Computed values

GaMg5 in No. 155 by LDA → density of electronic states g(E) within roughly 0.2 eV on either side of the Fermi level 0.402 states/eV per atom